Simulation summary

[r2SCAN] MnCrHf₄Nb₂N₆ (space group P4mm): energy above competing phases = 63 meV/atom, states at Fermi level = 0.26 per eV per atom
[r2SCAN+rVV10] Pb₃S (space group P4/nmm): energy above competing phases = 20 meV/atom